{"compound": "ferric hydroxide", "space_group": "Cc", "method": "r²SCAN+U+rVV10, quasi-harmonic to first order", "orientation-averaged CLTE at 300 K calculated with r²SCAN+U [10⁻⁶/K]": 17.9, "Grüneisen γ (r²SCAN+U, 300 K)": 1.11}